DFT results

Compound	Space group	Case	Method	Remark	Formation energy [eV]
ordered Sn<sub>0.0625</sub>Ge<sub>0.375</sub>Si<sub>0.5625</sub>	Pm	neutral Sn on the Si site (SnSi) (site 2 of 9), 32-atom simulation cell, with respect to the elemental phases	r²SCAN+SOC	doubtful: it includes the strain energy of another functional's geometry	0.55
InGa<sub>5</sub>AlAs<sub>7</sub>	R3m	neutral F interstitial (F<sub>i</sub>), 42-atom simulation cell, with respect to the elemental phases	PBEsol	-	-2.73
Ba3AlN3	P63/m	neutral Al vacancy, 42-atom cell, from the pure elements	r2SCAN	-	5.78
Ti<sub>3</sub>IrRhIn<sub>3</sub>	P-6	neutral Rh on the In site (RhIn), 24-atom simulation cell, with respect to the elemental phases	LAK	doubtful: it includes the strain energy of another functional's geometry	-0.70